First-principles data

RhNaRb$_{2}$Br$_{6}$(10$\bar{1}$0) surface (P$\bar{3}$m1, No. 164), thickness t = 12.7 Å | PBEsol | ionization potential (IP) 5.20 eV
ordered LaIn$_{0.5}$Ga$_{0.5}$ (P4/mmm, No. 123) | PET-OMat-S (machine-learned potential) | ΔE$_{f}$ -0.54 eV/atom